Calculated properties

At the r2SCAN level, Co₃RuLa₂(101̄0) (P6₃/mmc) (8.9 Å film) shows a calculated band-gap energy of 0.00 eV.
At the AM05 level, the (100) surface of LaRhPdSi2 (I-4m2) (8.3 Å film) shows a calculated band-gap energy of 0.00 eV.
At the MS0 level, TlAgS (Pnma) shows a calculated band-gap energy of 0.41 eV.
According to HSE06, LiHTe (Pmc2₁) has a calculated band-gap energy of 2.81 eV.